Simulation summary

1. CF2 adsorbed on GaAs(110) with one OH on each top Ga and one H on each top As, coverage 0.74 per nm², reacted: CHOF2 (with OH from the surface, on Ga): r2SCAN+rVV10 (remark: not checked against measurements; the surface is metastable, as it has a lower form; other products may be lower) energy of reactive adsorption from the gas phase, negative for exothermic adsorption -2.42 eV
2. α-cristobalite SiO2(101) with 4.9 NH2 per nm² and adsorbed CO, coverage 0.61 per nm², reacted: CH2NO (with NH2 from the surface, on Si): RPBE-D3//r2SCAN+rVV10 (remark: not checked against measurements; the surface is metastable, as it has a lower form; other products may be lower) energy of reactive adsorption from the gas phase, negative for exothermic adsorption -0.39 eV
3. hexafluoroacetylacetone (enol) adsorbed on Si(100)-(2×1), with one F on each dimer atom, coverage 0.85 per nm², reacted: 1 of its O on 1 Si, 1 of its C on 1 Si, inserted into a surface bond, and in the adsorbate 1 O-H bond opened and 1 O-H bond formed, and in the surface 1 Si-Si bond opened: r2SCAN+rVV10 (remark: not checked against measurements; other products may be lower) energy of reactive adsorption from the gas phase, negative for exothermic adsorption -1.59 eV
4. Zr(NMe2)4 adsorbed on Si0.5Ge0.5(100)-(2×1), with one Cl on each dimer atom, coverage 0.82 per nm², reacted: split into ZrC6H18N3Cl (with Cl from the surface, unbound) and C2H6N (on Si), 1 Zr-N bond opened: rev-vdW-DF2//r2SCAN+rVV10 (remark: not checked against measurements; one random arrangement of the alloy; other products may be lower) energy of reactive adsorption from the gas phase, negative for exothermic adsorption -1.57 eV
5. EtSH adsorbed on bare amorphous Al2O3, coverage 0.90 per nm², reacted: split into C2H5S (on Al) and H (on O), 1 S-H bond opened: RPBE-D3//r2SCAN+rVV10 (remark: not checked against measurements; one small patch, and a learned potential made the glass; other products may be lower) energy of reactive adsorption from the gas phase, negative for exothermic adsorption -1.65 eV
6. MoCl5 adsorbed on the hydroxylated bixbyite In2O3 (111) surface (3.4 bridging OH nm⁻²), coverage 0.56 per nm², reacted: split into MoOCl4 (with O from the surface, on In and O) and Cl (on In), 1 Mo-Cl bond opened: r2SCAN+rVV10 (remark: not checked against measurements; other products may be lower) energy of reactive adsorption from the gas phase, negative for exothermic adsorption -4.29 eV
7. dicobalt hexacarbonyl tert-butylacetylene adsorbed on bare β-Si3N4(0001), coverage 0.67 per nm², reacted: split into Co2C12H9O6 (on N and Si) and H (on N), 1 C-H bond opened: RPBE-D3//r2SCAN+rVV10 (remark: not checked against measurements; the surface is metastable, as it has a lower form; other products may be lower) energy of reactive adsorption from the gas phase, negative for exothermic adsorption -5.83 eV
8. TaCl5 adsorbed on W(110), with half a layer of O in threefold hollows (2×1), coverage 0.88 per nm², reacted: split into TaCl3 (on O and W) and 2 × Cl (on W), 2 Ta-Cl bonds opened: rev-vdW-DF2 (remark: not checked against measurements; other products may be lower) energy of reactive adsorption from the gas phase, negative for exothermic adsorption -2.60 eV
9. F2 on the GaN(0001) surface with 3/4 ML OH and 1/4 ML H2O on the top Ga atoms, coverage 0.95 per nm², reacted: split into 2 × F (on Ga), 1 F-F bond opened: r2SCAN+rVV10 (remark: not checked against measurements; the slab has an unscreened polarization field; the surface is metastable, as it has a lower form; other products may be lower) energy of reactive adsorption from the gas phase, negative for exothermic adsorption -3.19 eV
10. O2 adsorbed on bare Re(0001), coverage 0.95 per nm², reacted: split into 2 × O (on Re), 1 O-O bond opened: r2SCAN+rVV10 (remark: this method missed its lab check; other products may be lower) energy of reactive adsorption from the gas phase, negative for exothermic adsorption -7.67 eV
11. acetylacetone (enol) adsorbed on hydroxylated MgO(111), with 13.1 bridging OH per nm², coverage 1.09 per nm², reacted: split into C5H7O2 (unbound) and H (on O), 1 O-H bond opened: rev-vdW-DF2//r2SCAN+rVV10 (remark: not checked against measurements; other products may be lower) energy of reactive adsorption from the gas phase, negative for exothermic adsorption -0.64 eV
12. SiMe3Cl adsorbed on bare monoclinic ZrO2(001), coverage 0.93 per nm², reacted: split into SiC3H9 (on O) and Cl (on Zr), 1 Si-Cl bond opened: rev-vdW-DF2//r2SCAN+rVV10 (remark: not checked against measurements; the surface is metastable, as it has a lower form; other products may be lower) energy of reactive adsorption from the gas phase, negative for exothermic adsorption -2.56 eV
13. B2H6 on the bare (0001) facet of hexagonal La2O3, coverage 0.83 per nm², reacted: 1 of its B on 1 O, 3 of its H on 1 La, 1 of its B on 1 La, rearranged, and in the adsorbate 1 B-H bond opened: ωB97M-V//r2SCAN+rVV10 (remark: not checked against measurements; other products may be lower) energy of reactive adsorption from the gas phase, negative for exothermic adsorption -1.80 eV
14. Sn(NMe2)4 adsorbed on bare θ-TaN(0001), ending in Ta, coverage 1.12 per nm², reacted: split into SnC6H16N3 (on Ta), C2H5N (on Ta) and 3 × H (on Ta), 1 Sn-N and 3 C-H bonds opened: r2SCAN+rVV10 (remark: this method missed its lab check; the surface is metastable, as it has a lower form; other products may be lower) energy of reactive adsorption from the gas phase, negative for exothermic adsorption -8.60 eV
15. SiH2Cl2 on the bare dimer-reconstructed (100) surface of diamond, (2×1) with symmetric dimers, coverage 0.99 per nm², reacted: split into SiHCl2 (on C) and H (on C), 1 Si-H bond opened: r2SCAN+rVV10 (remark: this method missed its lab check; other products may be lower) energy of reactive adsorption from the gas phase, negative for exothermic adsorption -4.15 eV
16. Si2Cl6 adsorbed on the clean m-HfO2(001) surface, coverage 0.95 per nm², reacted: split into Si2Cl4 (on O) and 2 × Cl (on Hf), 2 Si-Cl bonds opened: r2SCAN+rVV10 (remark: not checked against measurements; the surface is metastable, as it has a lower form; other products may be lower) energy of reactive adsorption from the gas phase, negative for exothermic adsorption -5.07 eV